{"compound": "ZnAlPSe", "space_group": "Pmm2, no. 25", "method": "DFT (r2SCAN)", "clamped-ion permittivity ε_∞ computed with the r2SCAN functional": 6.92}